First-principles data

[DFT-r2SCAN] RuAl (ruthenium aluminide) (Pm3̄m), Si substituting for Al at the (110) antiphase boundary, displacement vector 1/2[11̄1], after lateral displacement from the ideal structure (remark: not checked against measurements): segregation energy (on the site nearest the fault plane, negative if bound) = 0.307 eV, segregation energy (on the lowest site near the fault, negative if bound) = 0.026 eV
[r²SCAN+rVV10//rev-vdW-DF2] H-elimination step cyclo[CCCH₂CH₂CCCH₂CH₂]* → cyclo[CCCH₂CH₂CCCH₂CH]* + H* on an Ir(211) slab (remark: the same calculation in rev-vdW-DF2 missed its lab check): activation barrier from the adsorbed reactant = 0.55 eV
[ωB97M-V/SMD//B3LYP-D4 with 12 explicit outer waters] ligand exchange between [Ge(HO₂)₂(OH)₄]²⁻ and H₂O₂ in water (yielding [Ge(HO₂)₃(OH)₃]²⁻ + H₂O), ligand, in any protonation state: peroxide (remark: not checked against measurements, and ωB97M-V/SMD's mean absolute error on binding constants is 1.8 log units): log10 of the equilibrium constant at 25 °C = -1.4, standard Gibbs energy of reaction at 25 °C = 8.0 kJ/mol
[transition-state theory on r²SCAN+rVV10 with PBEsol's prefactor] Rh/Rh(111), single adatom at an A-type step with alternating Rh and Ge edge atoms (remark: this method missed its lab check on barriers; the adatom is metastable, as it's lower once it enters or rearranges the surface; the slab's magnetism may be an artefact; the added element's arrangement is assumed; the prefactor is assumed, and may be tenfold off; only a scale, as the barrier is under 3 kT): rate per path of descending the step by exchange (25 °C) = 2.2e+11 s⁻¹, rate per path of descending the step by exchange (100 °C) = 3.3e+11 s⁻¹, rate per path of descending the step by exchange (250 °C) = 5.5e+11 s⁻¹, rate per path of descending the step by exchange (400 °C) = 7.2e+11 s⁻¹